## H_i near the SiO2/4H-SiC interface, polar (0001) and (000-1) faces, 1.2 Å into the amorphous SiO2 from interface 1, the Si face, (0001), of 4H-SiC against SiO2, bonded to 1 C at charge +2, bonded to 1 Si at charge -1
HSE06 results
remark: one site in one model; shallow levels aren't counted; includes a wider rearrangement of the stack
equilibrium charge state for E_F = E_VBM of 4H-SiC: 1 e
stable defect charge in the n-type limit (E_F = E_CBM) of 4H-SiC: -1 e